Formula & Symmetry & System & Functional & Remark & Result \\
\hline
amorphous indium zinc oxide with an atomic In:Zn ratio of 1:2 & - & O atom (bonded to 1 In and 3 Zn at 1.96 to 2.23 Å) (the higher in coupling of 2 such), defect-free quenched configuration #4 & DFT-r2SCAN & such values missed their lab check; a learned potential made the glass & ¹⁷O quadrupole coupling C_Q (eQV_zz/h) 2.74 MHz; asymmetry parameter η of the electric field gradient tensor 0.65 \\
CH$_2$CHNH$_2$* → CHCHNH$_2$* + H* on the Ni/Si-terminated NiSi(010) surface (lattice parameters b < a < c) & - & - & optB88-vdW//rev-vdW-DF2 & not checked against measurements & energy change of the surface reaction, each species adsorbed on its own 0.60 eV \\
a-In–Ga–Zn–O with cation ratio In:Ga:Zn = 1:1:2 & - & O atom (bonded to 2 Ga and 2 Zn; 3.91 Å from the defect) at an O vacancy with one H 3.1 Å away (charge -1; as H on metal; the missing O was bonded to 2 Ga and 1 Zn; the metals nearest to the vacant site are In at 1.8 Å, Zn at 2.1 Å, Ga at 2.7 Å, In at 3.0 Å and Ga at 3.1 Å) & HSE06 on r2SCAN geometries & such values missed their lab check; a learned potential made the glass; it may ionize in a larger cell; metals trap two of the electrons, and in HSE06 such forms are almost never as stable as charge +1 & ¹⁷O quadrupole coupling C_Q (eQV_zz/h) -1.63 MHz \\
amorphous indium zinc oxide with an atomic In:Zn ratio of 1:3 & - & O atom (bonded to 1 In and 2 Zn at 1.88 to 2.10 Å), defect-free quenched configuration #6 & DFT-r2SCAN & such values missed their lab check; a learned potential made the glass & ¹⁷O quadrupole coupling C_Q (eQV_zz/h) 2.87 MHz; asymmetry parameter η of the electric field gradient tensor 0.23 \\
4H-carborundum & - & pair made of Si-site B and antisite C on the Si sublattice (B$_\text{Si}$–C$_\text{Si}$), most stable geometry for each charge state & DD-r2SCAN & the pair may not be bound; not checked against measurements & lowest principal elastic dipole moment at charge -1 and E$_F$ = E$_v$ (positive sign: defect expands the lattice) -24.9 eV; P$_2$ (principal elastic dipole components ordered P$_1$ ≤ P$_2$ ≤ P$_3$, positive = expansive), q = -1, E$_F$ = E$_{VBM}$ -24.5 eV; maximum eigenvalue of the elastic dipole tensor P$_{ij}$ for q = -1 and E$_F$ = E$_{VBM}$ (positive = expansive) -19.5 eV \\
α-quartz silicon(IV) oxide & - & pair made of Si-site Mg and O-site N (Mg$_\text{Si}$–N$_\text{O}$), most stable geometry for each charge state & DFT-r2SCAN & not checked against measurements & trace of the relaxation volume tensor for q = +2, E$_F$ at the VBM 6.2 Å3; relaxation volume ΔV$_{rel}$ of the +2 charge state, Fermi energy at the conduction band edge 36.0 Å3 \\
2H-moly disulfide & - & S vacancy (V$_\text{S}$), M$_{tot}$ = 0 μ_B at q = 0, M$_{tot}$ = 1 μ_B at q = -1 & DFT-HSE06 & may be a broken-symmetry spin state; such barriers missed their lab check, and real ones can be far lower & Marcus activation energy for electron capture by the defect in charge state 0 0.71 eV; ΔE$_b$ for h⁺ capture (Marcus), initial charge state -1 1.15 eV \\
zinc-blende gallium(III) antimonide & F$\bar{4}$3m & Sb-site Bi (Bi$_\text{Sb}$), chemical potentials referenced to the elemental phases & r2SCAN+rVV10 with HSE06 band edges & an unsure finite-size correction; not checked against measurements & ΔH$_f$ (E$_F$ = E$_{VBM}$ + E$_g$/2) 0.47 eV; most stable charge state with the Fermi level at midgap 0.00 e \\
free-standing (100) slab of polar orthorhombic (Pca21) Hf$_{0.5}$Zr$_{0.5}$O$_2$ with 6 cation layers & - & polar axis c, alternating Hf and Zr cation planes, 1×2 surface supercell, unpassivated, 2 Ga_Hf + 1 V_O per 51 Å² cell, dopants in the middle layers & r2SCAN on r2SCAN+rVV10 geometries & not checked against measurements; the doped film is only metastable & solution energy per Ga from beta-Ga$_2$O$_3$, precipitating monoclinic HfO$_2$ 1.048 eV per Ga \\
rutile-structured SnO$_2$(110) after surface fluorination to 9.3 F/nm² & - & reaction Sn* + 4 F* + 3 NH3(g) → Sn vacancy + SnF(NH2)3(g) + 3 HF(g) at a top Sn atom (originally bonded to 5 O and 1 F), A = 1.29 nm² per surface cell & r2SCAN+rVV10 & this method missed its lab check on which materials etch; sensitive to the slab's thickness & energy of the overall reaction per atom removed 7.43 eV \\
cubic aluminium arsenide & - & Al-site Zn (Zn$_\text{Al}$), charge state -1 & DFT-r2SCAN & - & As Bader charge (mean of 4 atoms, 2.5 Å from defect centre) -1.78 e; Al Bader charge (mean of 12 atoms, 4.0 Å from defect centre) 2.02 e \\
reaction Ru(CH2CHCHCH2)(PhEt)* + O* → Ru(CH2CHCHCH)(PhEt)* + OH* on Ru(0001) precovered with 7.5 O per nm² & - & 1.59 nm² cell, PhEt: ethylbenzene & rev-vdW-DF2 & this method missed its lab check on clean surfaces' barriers; the barrier may be far too high, as the path may not begin at the reactant's lowest pose; the clean surface's cell may differ in width & transition-state destabilisation relative to the clean surface, both energies referenced to the gas (positive = less stable) 2.02 eV \\